DFT results

rhombohedral LaGaO3 (space group R-3c) by BLYP → calculated widest gap near the Fermi level 3.556 eV, calculated gap between filled and empty levels 3.556 eV [measured: LaGaO3 (orthorhombic perovskite, Pnma): band gap = 4.4 eV]
MgCuSb (space group Cmc21), Sn substituting for Sb, 1 in 8 by PET-MAD-S 1.6 (machine-learned potential) → substitution energy 0.51 eV
SrMgPtGa2 (space group C2) by r2SCAN → density of states within about 0.4 eV of the Fermi level 0.465 states/eV per atom
SrAuCuGe2 (space group I-4m2) by r2SCAN → volume 20.0 Å³/atom
Hf3ZrSe7Te (space group P3m1), neutral selenium monovacancy (V_Se) (site 5 of 7), 36-site supercell by vdW-DF-cx → density of states within about 0.4 eV of the Fermi level 0.329 states/eV per atom
Ti2VGe2 (space group P4/mbm), (101) surface, 6.2 Å film by HSE06 → work function 4.05 eV
Mg2Ir5GaB2 (space group P4/mbm), Zn substituting for Ga, 1 in 4 by r2SCAN+rVV10 → substitution energy 0.74 eV
Ag9Al2Sn (space group P4/mmm), neutral silver monovacancy (V_Ag) (site 2 of 4), 24-atom supercell, elemental reference states by HSE06 (remark: doubtful: it includes the strain energy of another functional's geometry) → formation energy 0.80 eV
SrMgO2 (space group P3121) by mBEEF → volume 15.4 Å³/atom
AlGeTe3, sheet by r2SCAN → density of states within about 0.4 eV of the Fermi level 0.393 states/eV per atom
alpha-molybdic anhydride (space group Pnma), substitutional gold impurity at the molybdenum site (Au_Mo), Au doping level: 25% by rVV10 → net spin moment of the cell 1.041 μB, largest spin moment on one atom 0.569 μB
Nb5Mo3 (space group P4/mmm), neutral carbon at an interstitial site (C_i), Nb-rich case, periodic cell with 32 atoms by HSE06 (remark: doubtful: it includes the strain energy of another functional's geometry) → formation energy -0.17 eV
TaTi2Sn2Se10 (space group P3m1), neutral selenium on the tin site (Se_Sn) (site 2 of 2), 45-atom supercell, elemental reference states by SCAN+rVV10 (remark: doubtful: it includes the strain energy of another functional's geometry) → formation energy 1.43 eV
pyrite-type SnO2 (space group Pa-3) by B3LYP → calculated widest gap near the Fermi level 2.562 eV, calculated gap between filled and empty levels 2.562 eV [measured: SnO2 (rutile, P42/mnm): band gap = 3.7 eV]
MgTiCu4 (space group P4/mmm), neutral titanium on the magnesium site (Ti_Mg), 24-site supercell by MS1 (remark: doubtful) → net spin moment of the cell 2.504 μB
BaMnP2O7 (space group P-1), neutral phosphorus monovacancy (V_P) (site 1 of 2), 44-site supercell by r2SCAN+rVV10 → net spin moment of the cell 15 μB, largest spin moment on one atom 3.464 μB
Cd3S2Te (space group Fdd2) by HSE06 → formation energy -0.70 eV/atom
W3SnS4Se4 (space group Pm) by LDA → density of states within about 0.4 eV of the Fermi level 0.229 states/eV per atom
wolframite-type iron orthovanadate, (001) face, 7.1 Å thick film by r2SCAN (remark: not the ground state) → ionization potential 6.56 eV
Hf5Ru4Zn (space group P4/mmm) by PBEsol → density of states within about 0.2 eV of the Fermi level 0.197 states/eV per atom, shear modulus (Hill average) 93.31 GPa, Young's modulus (Hill average) 240.3 GPa, elastic constant C11 349.8 GPa, elastic constant C12 111.9 GPa, elastic constant C13 123.9 GPa
Pb4Cd2O4BrCl3 (space group P1) by LDA (remark: doubtful: it includes the strain energy of another functional's geometry) → formation energy -1.30 eV/atom
TiCoCuAl (space group F-43m), substitutional zinc impurity at the copper site (Zn_Cu), on 1 of 8 sublattice sites by MACE-MPA-0 (machine-learned potential) → substitution energy 0.26 eV
Sc8Ag4LiMg2Cu (space group Imm2) by r2SCAN → formation energy -0.16 eV/atom
CdGa2SnO6 (space group C2/c) by PBEsol → hole mass (harmonic mean over directions) 3.021 m_e, shear modulus (Hill average) 35.60 GPa, Young's modulus (Hill average) 97.34 GPa, Poisson's ratio (Hill average) 0.367, longitudinal speed of sound in a polycrystal 5.497 km/s
Ir2O2F3 (space group C2/c), (001) face, 8.1 Å thick film by HSE06 → calculated band gap 0.00 eV
MnCoPtAl (space group F-43m), (110) face, 4.2 Å thick film by PBEsol → work function 4.70 eV
SnGe6S3Te4 (space group Cm), substitutional nitrogen impurity at the sulfur site (N_S) (next to 3 Ge), on 1 of 6 sublattice sites by LDA → substitution energy 1.31 eV
Sc2Fe3Cu (space group P63/mmc) by PBEsol → magnetic moment 0.67 μB/atom
germanium(II) selenide (space group R-3m) by HSE06 → calculated band gap 0.23 eV [measured: GeSe (orthorhombic distorted rocksalt, Pnma): band gap = 1.1 eV]
Pt3S4 (space group Pm-3n) by PBEsol → volume 19.3 Å³/atom
Nb2Se, Sb substituting for Nb (13-fold site) in a sheet, 1 in 16 by r2SCAN (remark: doubtful) → work function 4.06 eV
V3CoNi2 (space group P4/mmm), (110) surface, 8.9 Å film by HSE06 → calculated band gap 0.00 eV